Formula & Space group & Functional & Result \\
\hline
orthorhombic BiCo$_{2}$Sc$_{6}$ & Immm & r²SCAN & atomic volume 20.7 Å³/atom \\
tetragonal CaSrF$_{4}$ & I4$_{1}$/amd & r²SCAN & F 2p PDOS per atom integrated over occupied states 5.8; VBM-referenced center of mass of the occupied F 2p partial DOS -0.97 eV \\
Mg2CuGa & Cmcm & r²SCAN & CIE 1976 lightness 86; color coordinate a* -1; CIELAB b* (+ yellow, − blue) -3; colour coordinate C* (CIELAB) 3 \\
monoclinic C$_{4}$H$_{14}$N$_{2}$O$_{10}$Te$_{2}$V$_{2}$ & P2$_{1}$/c & r2SCAN+U+rVV10 & principal component of the electric field gradient at the nitrogen site 2.15 ×10²¹ V/m²; asymmetry parameter η of the N EFG tensor 0.15; size of the N NMR quadrupolar coupling C$_{Q}$ 1.06 MHz; maximum nitrogen nuclear quadrupole resonance (NQR) frequency 0.836 MHz; principal component of the electric field gradient at the vanadium site 4.46 ×10²¹ V/m²; asymmetry parameter η of the V EFG tensor 0.77 \\
triclinic VNpLiO$_{6}$ & P$\bar{1}$ & r²SCAN & CBM effective mass 5.90 m₀ \\
orthorhombic ZnAuAg$_{6}$ & Amm2 & r²SCAN & real part of the relative permittivity at 633 nm -21; optical dielectric constant (imaginary part, 633 nm) 5.7 \\
tetragonal Cu$_{2}$Ca$_{3}$O$_{4}$F$_{2}$ & I4/mmm & r2SCAN shifted to the HSE06 gap & refractive index n (λ → ∞) 2.08; optical permittivity ε$_{opt}$ 4.35; optical constant n at 589 nm 2.22; static electronic birefringence 0.464; birefringence at 589 nm 0.621; Abbe coefficient 9.1 \\
cubic PtAsTe & P2$_{1}$3 & r²SCAN & closest Pt–As contact distance 2.56 Å; closest As–Te contact distance 2.69 Å \\